First-principles data

wurtzite AlN co-doped with Zn (16.7% of cation sites) and Si (16.7% of cation sites), (0001) film, εxx = εyy = +3%, single SQS cell (Al₃₂Zn₈Si₈N₄₈) by r²SCAN+rVV10 => mean Bader charge of Al 2.50 e, mean Bader charge of Zn 1.11 e, mean Bader charge of Si 3.13 e, mean Bader charge of N -2.37 e
wurtzite AlN with Gd on 25% of the cation sites, stress-free, one quasi-random Al36Gd12N48 cell by r²SCAN+rVV10 => mean Bader charge of Al 2.48 e, mean Bader charge of Gd 1.86 e, mean Bader charge of N -2.33 e
vacancy-compensated Zn-substituted B1-Al₀.₆₇Sc₀.₃₃N (dopant cation fraction 18.8%, 6.25% of N sites empty), fully relaxed Al₂₃Sc₁₆Zn₉N₄₅ supercell, one special quasi-random structure by r²SCAN+rVV10 => mean Bader charge of Al 2.51 e, mean Bader charge of Sc 1.88 e, mean Bader charge of Zn 1.07 e, mean Bader charge of N -2.17 e
Pca2₁ HfO₂ with Al on 6.25% and Nb on 6.25% of the cation sites, (001) film, εxx = εyy = -2%, single SQS cell (Hf₂₈Al₂Nb₂O₆₄) by r²SCAN+rVV10 => mean Bader charge of Al 2.60 e, mean Bader charge of Hf 2.72 e, mean Bader charge of Nb 2.88 e, mean Bader charge of O -1.36 e